r2SCAN meta-GGA run on Nb2VAu in P4/mmm, Ta substituting for Nb, 12.5% Ta finished: density of states within about 0.4 eV of the Fermi energy = 0.902 states/eV per atom
r2SCAN+SOC run on Sr5Ag2In in #69, Na atom occupying a Sr lattice site (9-fold site), 1 in 20 (remark: doubtful: it includes the strain energy of another functional's geometry) finished: energy of substitution = 0.47 eV